Computed values

Q: What does DFT (r2SCAN) give for HfN5Ti3 (Cmcm)?
A: The mean atomic volume is 10 Å³ per atom.

Task: estimate the DFT (r2SCAN) result for AsGaGeLu2O2Zn (R3m).
Answer: calculated VBM–CBM gap 0.1 eV

Q: What does DFT (r2SCAN) give for C2MnY (Cmcm)?
A: The enthalpy of formation is -0.3 eV/atom.

Task: estimate the DFT (r2SCAN) result for AsK3Ta2 (Cmcm).
Answer: calculated VBM–CBM gap 0.0 eV

Q: What does DFT (r2SCAN) give for ZnRuO4 (P2/c)?
A: The largest local moment is 0.80 Bohr magnetons, the μ_0M_s is 0.00 T and the energy by which FM order is favored over the best competing order is -47 meV per magnetic atom.

Q: What does DFT (r2SCAN) give for the (010) surface of Ta4MoReN4 (Cmmm)?
A: The surface energy σ is 1.5 J/m2.

Task: estimate the r2SCAN+rVV10 result for Na6LiSc14As7S14 (R-3).
Answer: mean atomic volume 20 Å³ per atom

Q: What does r2SCAN+rVV10 give for CaSiYb(110) (F-43m)?
A: The surface energy σ is 1.0 J/m2.